DFT results

compound	symmetry	functional	remark	ΔE_f [eV/atom]
Pt₄Se₇Te	#8	rev-vdW-DF2	-	-0.37
CdTi4P4S	I4/mmm	DFT-PBEsol	-	-0.63
MnFeCo3Ni3	P4mm	DFT-PBEsol	doubtful: it includes the strain energy of another functional's geometry	0.01
BaPbGe₂O₆	#123	LAK	doubtful: it includes the strain energy of another functional's geometry	-1.93